compound  symmetry  system  functional  remark  principal ⁶⁹Ga hyperfine value (smallest in size) [MHz]  principal ⁶⁹Ga hyperfine value (middle in size) [MHz]  principal ⁶⁹Ga hyperfine value (largest in size) [MHz]
β-gallium(III) oxide  C2/m, No. 12  complex formed by a N dopant on an O site and a N dopant on an O site, charge +1, spin 1/2, on the O site with 3 Ga at a mean 1.87 Å and the O site with 3 Ga at a mean 1.87 Å, about C2h symmetry, nucleus: Ga with 3 O at 1.82 to 1.87 Å and 1 N at 1.97 Å, 1.97 Å from the atom with the most spin, mean of 4 alike  DFT-HSE06  this charge is never the stable one; the isotropic part lacks core polarization  2.84  -14.4  -15.8
α-gallium(III) nitride  -  complex formed by a Ge dopant on a Ga site and a vacant Ga site, charge -1, spin 1/2, about Cs symmetry, nucleus: Ga with 4 N at 1.92 to 1.98 Å, 1.92 Å from the atom with the most spin, mean of 2 alike  DFT-HSE06  the isotropic part lacks core polarization  -94.8  -97.2  -98.2
alpha-aluminum oxide  R-3c, No. 167  Ga dopant on an Al site, charge +1, spin 1/2, about C1 symmetry, nucleus: Ga with 5 O at 1.83 to 2.04 Å, part of the defect, 2.4 Å from the atom with the most spin  DFT-HSE06  the isotropic part lacks core polarization  -52.4  -56.6  -57.1
zinc-blende GaP  F-43m  interstitial H, charge 0, spin 1/2, about C3v symmetry, nucleus: Ga with 4 P at 2.36 Å, 3.87 Å from the atom with the most spin, mean of 3 alike  DFT-HSE06  this charge is never the stable one; the isotropic part lacks core polarization  56.3  57.5  67.5
diamond cubic silicon  Fd-3m, No. 227  complex formed by a substitutional Ga impurity and a substitutional Sn impurity, charge 0, spin 1/2, about C3v symmetry, nucleus: Ga with 3 Si at 2.36 to 2.37 Å and 1 Sn at 2.66 Å, part of the defect, 2.66 Å from the atom with the most spin  DFT-HSE06  probably depends on the cell's size; the isotropic part lacks core polarization  -52.8  -52.8  71.1
IGZO  P2/m, No. 10  Se dopant on an O site, Ga and Zn ordered in rows, charge +3, spin 1/2, on the O site with 1 Ga and 3 In at a mean 2.15 Å, about C1 symmetry, nucleus: Ga with 4 O at 1.81 to 1.93 Å and 1 Se at 2.63 Å, 2.63 Å from the atom with the most spin  DFT-HSE06  this charge is never the stable one; the isotropic part lacks core polarization  -22.7  -30.4  -31.1
zinc-blende GaAs  F-43m  Ga on As's site, charge -1, spin 1/2, about C3v symmetry, nucleus: Ga with 1 Ga at 2.39 Å and 3 As at 2.46 to 2.50 Å, 2.39 Å from the atom with the most spin, mean of 3 alike  DFT-HSE06  rough, as it's sensitive to the k-mesh; the isotropic part lacks core polarization  15.0  18.1  36.3